Crystal & Symmetry & Case & Theory & Remark & Result \\
\hline
SiTi$_{3}$ & Pm$\bar{3}$n & in the unit cell of V$_{3}$Si & DFT (PBEsol) & without LO-TO splitting & ω$_{max}$(Γ) 406 cm⁻¹ \\
MgCd3S4 & P-43m & -0.8% biaxial strain in the (001) plane & MS2 & - & strain energy per atom 0.647 meV/atom; average in-plane normal stress (+ tensile, − compressive) -0.336 GPa \\
InNi$_{3}$Si$_{2}$ & P6/mmm & - & PBEsol+DMFT & - & maximum dynamically screened moment of a d shell in the paramagnetic state 0.028 μ_B; highest instantaneous on-site magnetic moment of the d electrons 0.965 μ_B; mass enhancement factor 1.131 \\
ordered Ta$_{1.5}$Nb$_{1.5}$Ir & Pmm2 & - & r2SCAN meta-GGA & - & density of states within about 0.2 eV of the Fermi energy 0.459 states/eV per atom \\
Sc2As2STe5 & R3m & - & rVV10 & doubtful & electron effective mass 0.26 m₀ \\
Ge$_{2}$MgYZn & P3m1 & - & HSE06 hybrid DFT & - & atomic volume 22 Å³ per atom \\
WGe5C6 & C222 & - & DFT (PBEsol) & - & lowest zone-center optical phonon frequency (negative if imaginary) 135.1 cm⁻¹ \\
CaNiPt2Al2 & Cmmm & - & HSE06 hybrid DFT & - & calculated energy band gap 0.0 eV \\